First-principles data

tetragonal CaCoN (P42/mmc, no. 131) by r2SCAN meta-GGA -> net magnetic moment μ 0.0 μB per atom
MnTiO4 (I41md) by HSE06 hybrid DFT -> calculated Eg 2.2 eV
tetragonal Co6ZnAl (P4/mmm, no. 123), double counting: fixed, bands: r2scan, kelvin: 600 by r2SCAN+DMFT at 600 K with a fixed double counting -> share of the density of states projected onto magnetic ions at the poorer gap edge in dynamical mean-field theory (0 if there is no gap or a wide band sets it) 0.00 %, DMFT lasting moment m averaged over the Co sites 0.77 Bohr magnetons
triclinic In2AlAsP2 (P1, no. 1) by r2SCAN+rVV10 -> net magnetic moment μ 0.0 μB per atom
trigonal Ag11Mg11Fe3AlO3F39 (P3, no. 143) by r2SCAN meta-GGA (remark: the magnetic order is undecided) -> net magnetic moment μ 0.1 μB per atom
orthorhombic ScSbF6 (Pna21, no. 33) by r2SCAN meta-GGA -> net magnetic moment μ 0.0 μB per atom
monoclinic In2GeSe2 (P21/m, no. 11) by r2SCAN+rVV10 -> ΔHf -0.5 eV per atom
V2O5 (Cmm2) by r2SCAN meta-GGA -> ΔHf -2.5 eV per atom [lab value: V2O5 (Pmmn): formation enthalpy = -1600 kJ/mol (298 K)]